First-principles data

DFT-r2SCAN predicts that an O atom (bonded to 1 In, 1 Ga and 1 Zn; 3.36 Å from the defect) at an O vacancy (charge +2; the missing O was bonded to 3 In; nearest metals In at 2.3 Å, In at 2.4 Å, In at 3.0 Å, Ga at 3.5 Å and In at 3.6 Å) in underdense amorphous InGaZnO4 of density 5.53 g/cm³ (remark: not checked against measurements; a learned potential made the glass; includes a lasting rearrangement of the glass; without the cell's charged background, about 0.2 eV higher per unit of positive charge; with the core hole its sign may differ) has an initial-state O 1s binding-energy shift (relative to its element's mean in the defect-free film) of 0.21 eV and an initial-state O 1s binding-energy shift (relative to the same atom without the defect) of 0.19 eV.